Simulation summary

When an In atom (bonded to 6 O; to 5 O without the defect; 2.76 Å from the defect) at interstitial H (charge -1; as a hydroxyl; nearest metals In at 2.6 Å, In at 2.8 Å, In at 2.8 Å, In at 2.8 Å and Ga at 2.8 Å) in indium gallium oxide (amorphous, 2 In per 1 Ga) is calculated with DFT (r2SCAN) (remark: not checked against measurements; a learned potential made the glass; metals trap two of the electrons, and in HSE06 such forms are almost never as stable as charge +1; includes a lasting rearrangement of the glass; without the cell's charged background, about 0.2 eV higher per unit of positive charge; with the core hole its sign may differ), the In 1s binding energy shift in the initial-state approximation, relative to the In mean in the pristine film is -0.24 eV and the ΔEB(In 1s, initial state) with respect to the same site in the defect-free cell is -0.37 eV.
We ran DFT (r2SCAN) on an In atom (bonded to 5 O; 2.43 Å from the defect) at an O vacancy (charge +2; the missing O was bonded to 3 In and 1 Zn; nearest metals Zn at 2.1 Å, In at 2.4 Å, In at 2.5 Å, In at 3.0 Å and Zn at 3.7 Å) in indium zinc oxide (amorphous, 2 In per 1 Zn) (remark: not checked against measurements; a learned potential made the glass; includes a lasting rearrangement of the glass; without the cell's charged background, about 0.2 eV higher per unit of positive charge; with the core hole its sign may differ) and found that its In 1s binding energy shift in the initial-state approximation, relative to the In mean in the pristine film is 0.23 eV and its ΔEB(In 1s, initial state) with respect to the same site in the defect-free cell is -0.22 eV.
We ran DFT (r2SCAN) on an In atom (bonded to 6 O; 2.62 Å from the defect) at interstitial H (charge -1; as a hydroxyl; nearest metals In at 2.6 Å, In at 2.7 Å, In at 2.7 Å, In at 2.8 Å and In at 2.9 Å) in amorphous mixed oxide of indium, gallium and zinc in the atomic proportions 2:3:1 (remark: not checked against measurements; a learned potential made the glass; it may ionize in a larger cell; metals trap two of the electrons, and in HSE06 such forms are almost never as stable as charge +1; includes a lasting rearrangement of the glass; without the cell's charged background, about 0.2 eV higher per unit of positive charge; with the core hole its sign may differ) and found that its In 1s binding energy shift in the initial-state approximation, relative to the In mean in the pristine film is -0.49 eV and its ΔEB(In 1s, initial state) with respect to the same site in the defect-free cell is -0.07 eV.
When an In atom (bonded to 6 O; 2.94 Å from the defect) at interstitial H (charge -1; as a hydroxyl; nearest metals In at 2.7 Å, In at 2.9 Å, Ga at 3.1 Å, Ga at 3.2 Å and In at 3.2 Å) in amorphous mixed oxide of indium, gallium and zinc in the atomic proportions 1:2:1 is calculated with DFT (r2SCAN) (remark: not checked against measurements; a learned potential made the glass; metals trap two of the electrons, and in HSE06 such forms are almost never as stable as charge +1; includes a lasting rearrangement of the glass; without the cell's charged background, about 0.2 eV higher per unit of positive charge; with the core hole its sign may differ), the In 1s binding energy shift in the initial-state approximation, relative to the In mean in the pristine film is -0.45 eV and the ΔEB(In 1s, initial state) with respect to the same site in the defect-free cell is 0.29 eV.
We ran DFT (r2SCAN) on an In atom (bonded to 6 O; 3.23 Å from the defect) at an O vacancy with one H 3.7 Å away (charge -1; as H on metal; the missing O was bonded to 4 In; the metals nearest to the vacant site are Ga at 1.7 Å, In at 1.7 Å, In at 1.8 Å, In at 3.2 Å and Zn at 3.6 Å) in amorphous mixed oxide of indium, gallium and zinc in the atomic proportions 4:1:1 (remark: not checked against measurements; a learned potential made the glass; it may ionize in a larger cell; metals trap two of the electrons, and in HSE06 such forms are almost never as stable as charge +1; without the cell's charged background, about 0.2 eV higher per unit of positive charge; with the core hole its sign may differ) and found that its In 1s binding energy shift in the initial-state approximation, relative to the In mean in the pristine film is -0.01 eV and its ΔEB(In 1s, initial state) with respect to the same site in the defect-free cell is 0.03 eV.
When an In atom (with a share of the trapped electrons; neighbours O at 2.15, 2.20, 2.33 and 2.34 Å; nearest metal Ga at 2.62 Å; 2.82 Å from the defect) at interstitial H (charge -1; as a hydroxyl; nearest metals Ga at 2.3 Å, Ga at 2.7 Å, Ga at 2.7 Å, Ga at 2.7 Å and In at 2.8 Å) in indium gallium oxide (amorphous, 1 In per 5 Ga) is calculated with DFT (r2SCAN) (remark: not checked against measurements; a learned potential made the glass; metals trap two of the electrons, and in HSE06 such forms are almost never as stable as charge +1; includes a lasting rearrangement of the glass; without the cell's charged background, about 0.2 eV higher per unit of positive charge; with the core hole its sign may differ), the In 1s binding energy shift in the initial-state approximation, relative to the In mean in the pristine film is 0.25 eV and the ΔEB(In 1s, initial state) with respect to the same site in the defect-free cell is -0.31 eV.
We ran DFT (r2SCAN) on an In atom (with a share of the trapped electrons; neighbours O at 2.11, 2.15, 2.26 and 2.31 Å; nearest metal In at 2.86 Å; 4.88 Å from the defect) at interstitial H (charge -1; as a hydroxyl; nearest metals Zn at 2.2 Å, Zn at 2.2 Å, Zn at 2.6 Å, In at 2.7 Å and In at 2.9 Å) in indium zinc oxide (amorphous, 1 In per 2 Zn) (remark: not checked against measurements; a learned potential made the glass; it may ionize in a larger cell; metals trap two of the electrons, and in HSE06 such forms are almost never as stable as charge +1; without the cell's charged background, about 0.2 eV higher per unit of positive charge; with the core hole its sign may differ) and found that its In 1s binding energy shift in the initial-state approximation, relative to the In mean in the pristine film is 0.25 eV and its ΔEB(In 1s, initial state) with respect to the same site in the defect-free cell is 0.39 eV.
We ran DFT (r2SCAN) on an In atom (bonded to 6 O; 3.38 Å from the defect) at an O vacancy holding one H (charge -1; as H on metal; the missing O was bonded to 4 In; nearest metals In at 2.0 Å, In at 2.4 Å, Zn at 2.6 Å, In at 2.8 Å and In at 2.8 Å) in amorphous mixed oxide of indium, gallium and zinc in the atomic proportions 10:1:1 (remark: not checked against measurements; a learned potential made the glass; it may ionize in a larger cell; metals trap two of the electrons, and in HSE06 such forms are almost never as stable as charge +1; includes a lasting rearrangement of the glass; without the cell's charged background, about 0.2 eV higher per unit of positive charge; with the core hole its sign may differ) and found that its In 1s binding energy shift in the initial-state approximation, relative to the In mean in the pristine film is -0.24 eV and its ΔEB(In 1s, initial state) with respect to the same site in the defect-free cell is 0.13 eV.